Computed values

non-crystalline HfO2 with an areal fluorine density of 6.7 atoms nm⁻², reaction MoO2Cl2 → MoO2Cl* + Cl* (with one of the surface's O pulled off it and onto the Mo in the product's settled form), 1.19 nm² cell, gas at 10 Pa
functional: transition-state theory on ωB97M-V//r2SCAN+rVV10
remark: r2SCAN+rVV10 missed its lab check on sticking probabilities; includes a rearrangement of the surface; one patch of a glass that a learned potential made; the product can fall back, so it assumes a further step that takes 1 s; the slab has a lower form
log₁₀ of the net reaction rate per surface site (s⁻¹) at 150 °C, side reactions ignored: 4.3
log₁₀ of the net reaction rate per surface site (s⁻¹) at 250 °C, side reactions ignored: 4.2
log₁₀ of the net reaction rate per surface site (s⁻¹) at 350 °C, side reactions ignored: 2.4
log₁₀ of the net reaction rate per surface site (s⁻¹) at 450 °C, side reactions ignored: 0.2

bare W(110) slab, reaction Hf(MeCp)2Me2 → C14H19Hf* + H* (by C-H scission; Hf(MeCp)2Me2 = dimethylbis(methylcyclopentadienyl)hafnium) at a full inhibitor layer of acetic acid (bound by AcOH → C2H3O2* + ½ H2; 7.4 per nm²), 1.48 nm² cell, gas at 10 Pa
functional: transition-state theory on optB88-vdW//r2SCAN+rVV10
remark: not checked against measurements; from a constrained structure, not a true saddle; its electronic state is in doubt; the inhibitors move aside, over an unknown barrier; with estimated vibrations
Arrhenius activation energy at 250 °C, relative to the adsorbed state: 4.67 eV
log10 of the forward rate constant from the adsorbed state (s⁻¹) at 250 °C: -33.7

amorphous SiO2 with a methylated surface, used as a model of SiOCH, having 2.8 Si-CH3 and 1.4 OH per square nanometer, reaction O-H* + Mn(EtCp)2 → O-Mn(EtCp)* + EtCpH (Mn(EtCp)2 = bis(ethylcyclopentadienyl)manganese), 1.45 nm² cell
functional: r2SCAN+rVV10
remark: not checked against measurements; one patch of a glass that a learned potential made; the gas's spin state is unsure; the slab may have a lower form
reaction energy to the adsorbed products, relative to the separated reactants: -1.29 eV
reaction energy to the fully separated products, referenced to the separated reactants: -0.40 eV
ΔE_rxn (separated reactants → separated products, surface annealed): -0.57 eV

TiN(100) (clean surface), reaction SiH3(NSi2H6) → SiH3* + NSi2H6*, 1.16 nm² cell, gas at 10 Pa
functional: transition-state theory on r2SCAN+rVV10
remark: this method missed its lab check on sticking probabilities; from a constrained structure, not a true saddle; with estimated vibrations
log10 of the prefactor of the reaction from the adsorbed state in s⁻¹ at 250 °C: 13.1
log10 of the forward rate constant from the adsorbed state (s⁻¹) at 250 °C: 12.0